With G0W0@r2SCAN, we obtain for Na2SiP2 [Ibam, no. 72] (start: r²SCAN) a G0W0-corrected r2SCAN minimum direct band gap of 2.47 eV and a lowest direct bandgap relative to the fundamental bandgap (one-shot GW from r2SCAN) of 0.43 eV.
Calculations on an isolated Nb impurity in beta-zirconium monosilicide [Cmcm, no. 63] with r²SCAN yield a niobium heat of solution of -1.04 eV, a dissolution energy of niobium at saturation of 0.44 eV and a volume change per Nb solute atom of -5.1 Å^3.
Calculations on the point defect Cu_i in indium aluminum oxide In2Al4O9 [P-3c1, no. 165] with r²SCAN yield a ΔV_rel(Cu_i) of 21.7 Å^3 and a change in total cell magnetisation on addition of one copper atom of 0.00 μ_B.
With r²SCAN, we obtain for Ag5Cd8 intermetallic [I-43m, no. 217] a bulk modulus of 80 GPa.
With r²SCAN, we obtain for the (101) surface of Tl2SeO4 [Pnma] an ionization potential of 6.32 eV.
Calculations on SnZnCu2Te2Se2 [C2, no. 5] with HSE06+D3 yield an average volume per atom of 24.8 Å^3/atom.
Calculations on the gold zirconium oxide AuZr7O16 [P1, no. 1] with r²SCAN (remark: the magnetic order is undecided) yield a net spin moment of 0.04 μ_B/atom.
With r²SCAN, we obtain for CaCu3MnRu3O12 [R-3] a shear modulus G of 104 GPa and an E-modulus of 272 GPa.
With r²SCAN, we obtain for the (10-17) surface plane of potassium copper antimonide K5CuSb2 [R-3m, no. 166] (remark: perhaps lowered by a distortion) a γ_surf of 0.37 J/m².
With r²SCAN, we obtain for VMnCoGa [P-43m] a lowest antisite pair formation energy of -0.45 eV.
Calculations on HfGe [Pnma] with PBEsol yield a formation energy of -0.73 eV atom⁻¹.
With r²SCAN, we obtain for the (011) surface of MnFeCo6 [Amm2] a γ_surf of 2.63 J/m².
With r²SCAN, we obtain for the (013) surface plane of Hf3Os intermetallic [Immm, no. 71] a γ_surf of 2.12 J/m².
Calculations on the tantalum manganese germanide TaMnGe [P-62m, no. 189] with r²SCAN (remark: the magnetic order is undecided) yield a net spin moment of 0.27 μ_B/atom.
Calculations on the strontium palladium arsenide SrPd2As2 [I4/mmm, no. 139] with r2SCAN+rVV10 yield an average volume per atom of 19.6 Å^3/atom.
Calculations on Ti2NbGe2 [P4/mbm] with r²SCAN yield a calculated band gap Eg of 0.00 eV.